r2SCAN+SOC predicts that YGaSnSi (space group P4/mmm) has a density of electronic states g(E) within roughly 0.2 eV on either side of the Fermi level of 0.371 states/eV per atom.